{"compound": "Rb2SnTeO6", "space_group": "P-31c, No. 163", "method": "r2SCAN+rVV10", "mass per unit volume [g/cc]": 5.15, "ΔE vs. competing phases [meV atom⁻¹]": -16, "atomization energy per atom [eV/atom]": 4.18}
{"compound": "Be11CP6", "space_group": "R3, No. 146", "method": "r2SCAN+rVV10", "mass per unit volume [g/cc]": 2.27, "ΔE vs. competing phases [meV atom⁻¹]": 76, "atomization energy per atom [eV/atom]": 4.23}
{"compound": "α-NaVO3", "method": "DFT-r2SCAN", "mass per unit volume [g/cc]": 2.92, "ΔE vs. competing phases [meV atom⁻¹]": -63, "atomization energy per atom [eV/atom]": 5.36, "experimental value": "density 2.91 g/cm³ (α, monoclinic, single crystal, calculated from measured cell, X-ray density)"}
{"compound": "Zn3Ga2Te2O12", "space_group": "C2, No. 5", "method": "DFT-PBE", "mass per unit volume [g/cc]": 5.52, "ΔE vs. competing phases [meV atom⁻¹]": 16, "atomization energy per atom [eV/atom]": 4.00}
{"compound": "K3PO4", "space_group": "Pmmn, No. 59", "method": "DFT-PBE", "mass per unit volume [g/cc]": 2.51, "atomization energy per atom [eV/atom]": 4.49, "experimental value": "K3PO4 (phase not stated): density 2.564 g/cm³ (290 K, orthorhombic)"}
{"compound": "Cs4Ti3F13", "space_group": "I-4m2, No. 119", "method": "r2SCAN+U", "mass per unit volume [g/cc]": 4.10, "ΔE vs. competing phases [meV atom⁻¹]": 47}
{"compound": "Tl3Ca2La3S8", "space_group": "R-3m, No. 166", "method": "DFT-r2SCAN", "mass per unit volume [g/cc]": 5.09, "ΔE vs. competing phases [meV atom⁻¹]": 57, "atomization energy per atom [eV/atom]": 4.73}
{"compound": "BaMnF4", "space_group": "Cmc21, No. 36", "method": "r2SCAN+rVV10", "mass per unit volume [g/cc]": 4.79, "ΔE vs. competing phases [meV atom⁻¹]": -1, "atomization energy per atom [eV/atom]": 5.12, "experimental value": "density 4.59 g/cm³"}
{"compound": "MnThI6", "space_group": "C2", "method": "r2SCAN+U+rVV10", "mass per unit volume [g/cc]": 5.25, "ΔE vs. competing phases [meV atom⁻¹]": 19}
{"compound": "Ta2CCl2", "space_group": "R-3m, No. 166", "system": "ISPIN = 1", "method": "r2SCAN+rVV10", "mass per unit volume [g/cc]": 8.74, "atomization energy per atom [eV/atom]": 6.54, "density of states at the Fermi level [per eV per atom]": 0.31}
{"compound": "U2Co2In", "space_group": "P4/mbm, No. 127", "method": "DFT-r2SCAN", "mass per unit volume [g/cc]": 12.56, "ΔE vs. competing phases [meV atom⁻¹]": 97, "atomization energy per atom [eV/atom]": 4.63, "density of states at the Fermi level [per eV per atom]": 1.20}
{"compound": "V2O3", "space_group": "Ibca, No. 73", "method": "r2SCAN+U", "mass per unit volume [g/cc]": 4.78, "ΔE vs. competing phases [meV atom⁻¹]": -45, "experimental value": "V2O3 (R-3c): density 4.84 g/cm³"}